Simulation summary

An O atom (bonded to 1 In and 2 Ga at 1.86 to 2.23 Å) in amorphous InGaZnO4 (cooled at 270 K/ps) (defect-free, quenched sample 3) was studied in HSE06 on r²SCAN geometries (remark: such values missed their lab check; a learned potential made the glass), where its NQCC C_Q for ¹⁷O equals 5.61 MHz.